[MACE-MPA-0 (machine-learned potential)] La3 O7 Ta1 [C222_1, no. 20]: heat of formation = -3.56 eV atom⁻¹
[MACE-MPA-0 (machine-learned potential)] Co5 Fe3 [Pm, no. 6] (remark: doubtful): G_VRH = 65.75 GPa, Young's modulus (Voigt–Reuss–Hill average) = 177.8 GPa, VRH Poisson's ratio = 0.352, longitudinal sound velocity v_l (polycrystalline) = 5.870 km s⁻¹, transverse wave speed c_T in a polycrystalline solid = 2.806 km s⁻¹, elastic Debye temperature θ_D = 416.4 K
[PBE0] As1 Ca3 Sb1 [Pm-3m, no. 221], +2.4% uniaxial strain along [110], other dimensions held: computed band gap E_g = 1.52 eV
[PW91] rock-salt MgSe: computed minimum direct band gap = 2.363 eV; vs experimental value: MgSe (zinc blende, F-43m): band gap 4.05 eV (300 K)
[DFT (PBEsol)] Ga1 S1, ultrathin sheet, +1.5% uniaxial strain in its plane, at right angles to a shortest lattice vector: valence band maximum below the vacuum level = 6.21 eV
[vdW-DF-cx] h-BN [P6_3/mmc, no. 194]: lowest zone-center optical phonon frequency (negative if imaginary) = 58.62 cm⁻¹
[DFT-LDA] Nb1 Sc1 Se4 [P-6m2, no. 187]: V/N = 21.9 Å3/atom
[PBE+D3(BJ)] ZrHfS4 [P-6m2], on the lattice of ZrMoS4 (remark: doubtful): mean density of states in a window of roughly ±0.2 eV centred on E_F = 0.118 states/eV per atom